(1 1 0) Rh8Sn surface [I4/mmm], thickness t = 11.5 Å / LDA (VWN) (remark: doubtful: it includes the strain energy of another functional's geometry) / surface energy 2.93 J m-2